Calculated properties

Crystal & Symmetry & System & Theory & Remark & Result \\
\hline
a-HfO$_2$ slab with 6.7 surface OH per nm² & - & reaction O-H* + WCl5 → O-WCl4* + HCl, 1.19 nm² surface unit cell & r2SCAN+rVV10 & one patch of a glass that a learned potential made; other bonds change too & length of the new W-O bond in the product 1.73 Å \\
cleavage of the Si–O bond in Si(CH$_3$)(OH)$_2$-OH, a molecular model of low-k organosilicate glass, by the HF$_2$⁻ ion in water & - & extra explicit waters: 3, etchant: 1 M, mechanism: associative & r2SCAN-D4/SMD//B3LYP-D4 & this method missed its lab check & Gibbs energy barrier at 25 °C (largest rise from the reactants or any minimum reached first) 56.3 kJ/mol; log10 of the Eyring rate per bond in s⁻¹ (25 °C, 1 mol/L of etchant) 2.9 \\
gas-phase reaction SiH3F → SiH2 + HF & - & - & r2SCAN-D4//PBE0-D3(BJ) & not checked against measurements; the saddle lies below the separated products & activation enthalpy at 298 K (one step) 350.8 kJ/mol \\
a single Mo adatom on one layer of pseudomorphic Re on Ru(0001) & - & - & r2SCAN+rVV10 & the added element's arrangement is assumed & distance to the nearest Re atom (at the easiest hop's saddle) 2.37 Å; height above the clean surface's outermost atom (at the easiest hop's saddle) 1.88 Å; Bader charge (at the easiest hop's saddle) 0.30 e; magnitude of its Hirshfeld spin moment (at the easiest hop's saddle) 0.00 μB \\
methyl-functionalized amorphous SiO$_2$ (model of SiOCH) with 2.8 Si-CH$_3$/nm² and 1.4 OH/nm² & - & reaction O-H* + Hf(NMe2)4 → O-Hf(NMe2)3* + HNMe2 (Hf(NMe2)4 = tetrakis(dimethylamido)hafnium) at a full inhibitor layer of acetic acid (bound by AcOH + OH* → C2H3O2* + H2O; 0.7 per nm²), 1.45 nm² surface unit cell, gas-phase pressure of 10 Pa & transition-state theory on r2SCAN+rVV10 & not checked against measurements; from a constrained structure, not a true saddle; one patch of a glass that a learned potential made; the slab may have a lower form; the top may be a constrained point on the way into the layer; with estimated vibrations & log10 of the net rate per site in s⁻¹, ignoring competing reactions (150 °C) -3.9; log10 of the net rate per site in s⁻¹, ignoring competing reactions (250 °C) -4.2; log10 of the net rate per site in s⁻¹, ignoring competing reactions (350 °C) -4.3 \\
the gas-phase ligand exchange Ga(CH3)3 + BCl3 → Ga(CH3)2Cl + BCl2CH3 & - & - & transition-state theory with Eckart tunneling on CCSD(T)//ωB97X-D3(BJ) & not checked against measurements; its basis overbinds saddles with such heavy atoms, so the barrier is probably too low & log10 of the rate constant in cm³ molecule⁻¹ s⁻¹ (100 °C, high-pressure limit) -18.4; log10 of the rate constant in cm³ molecule⁻¹ s⁻¹ (200 °C, high-pressure limit) -17.5; log10 of the rate constant in cm³ molecule⁻¹ s⁻¹ (300 °C, high-pressure limit) -17.0; log10 of the rate constant in cm³ molecule⁻¹ s⁻¹ (400 °C, high-pressure limit) -16.5 \\
a-Al$_2$O$_3$ slab with 7.2 surface OH per nm² & - & reaction O-H* + WF6 → O-WF5* + HF, 1.11 nm² surface unit cell, gas-phase pressure of 10 Pa & transition-state theory on HSE06-D3(BJ)//r2SCAN+rVV10 & r2SCAN+rVV10 missed its lab check on sticking probabilities; a higher saddle may lie on the way; one patch of a glass that a learned potential made; other bonds change too; the slab has a lower form & log10 of the reverse rate constant in s⁻¹ (250 °C) 7.2; log10 of the reaction probability per collision (250 °C) 0.0 \\
amorphous In-Zn-O with In:Zn = 1:2 & - & O atom (bonded to 4 Zn; 3.18 Å from the defect) at an O vacancy holding two H (charge +2; as one H on metal and a hydroxyl; the missing O was bonded to 2 In and 2 Zn; nearest metals Zn at 1.9 Å, In at 2.0 Å, In at 2.3 Å, Zn at 3.0 Å and Zn at 3.5 Å) & HSE06 on r2SCAN geometries & such values missed their lab check; a learned potential made the glass; the sign means little, as η is near 1 & quadrupole coupling C_Q of ¹⁷O 1.89 MHz \\
AlNi & Pm$\bar{3}$m & N atoms dispersed at random in the lattice interstices, defect-to-lattice-site ratio 2.8:100 & GGA-PBEsol & - & density 6.00 g/cm³; volume change from the perfect crystal with as many sites (uncertain by 0.5 points or more) 2.4 % \\
bare Co(0001) & - & surface Co atom (bonded to 9 Co, and to S of the adsorbate; 0.1 Å above the adsorbate-free surface's top heavy atom) beside reacted H2S (split into S (on Co) and 2 × H (on Co)), coverage 1.19 per nm² & RPBE ΔSCF on r2SCAN+rVV10 geometries & its calibration, in a metal, may not carry over; other products may be lower; about the mean of a spin-split line & core-level Co 2p3/2 binding energy (from the Fermi level, calibrated to one measured line) 778.25 eV \\
NH3 adsorbed on chlorinated rutile TiO2(110), with 2.6 terminal Cl and 2.6 bridging Cl per nm² & - & coverage 0.87 per nm², intact & RPBE-D3//r2SCAN+rVV10 & not checked against measurements; depends on the slab's thickness & adsorption energy (negative if bound) -1.40 eV \\
glassy Si$_3$N$_4$ & - & reaction Si-N + H2S → Si-SH + H-N of one molecule with one Si-N bond, representative scissile bond of 1.74 Å, attacked Si center 4-fold coordinated by N, departing N 3-fold by Si, angled 109° and 130° from that bond & PBE0-D3(BJ) on r2SCAN+rVV10 geometries & a learned potential made the glass; the attacked bond doesn't fully break & calculated gap of the cell at Γ (at the transition state) 4.66 eV; calculated gap of the cell at Γ (in the product) 5.00 eV \\
CHNH$_2$* → CHNH* + H* on the Si-terminated tetragonal MoSi$_2$(112) surface & - & - & r2SCAN+rVV10//rev-vdW-DF2 & the same calculation in rev-vdW-DF2 missed its lab check; the surface itself rearranges & activation barrier from the adsorbed reactant 1.02 eV \\
dissociative electron attachment to gas-phase OAc forming CH$_3$⁻ and CO$_2$ & - & parent molecule: the neutral radical of the acetato ligand & B2GP-PLYP-D3(BJ)//ωB97X-D3(BJ) & not checked against measurements & thermochemical threshold energy at 0 K -0.65 eV \\
HCl/Si(100)-p(2×2), clean surface with buckled dimers & - & coverage 0.85 per nm², reacted: split into Cl (on Si) and H (on Si), 1 Cl-H bond opened & rev-vdW-DF2//r2SCAN+rVV10 & the same calculation in r2SCAN+rVV10 missed its lab check; other products may be lower & reactive adsorption energy from the gas (negative if exothermic) -2.66 eV \\
amorphous In-Ga-Zn oxide (In:Ga:Zn = 2:3:1) & - & Ga atom (bonded to 5 O at 1.86 to 2.12 Å), defect-free, quenched sample 1 & r²SCAN & such values missed their lab check; a learned potential made the glass & quadrupole coupling C_Q of ⁷¹Ga 9.6 MHz; field-gradient asymmetry η 0.41 \\